First-principles data

At the r2SCAN with spin–orbit coupling level, tetragonal SrHfN₂ (space group I-42d) shows a SOC-induced valence-band spin splitting of 110 meV, a conduction-band spin splitting of 0.00 meV and a conduction-band spin-splitting coefficient α of 0.05 eV Å.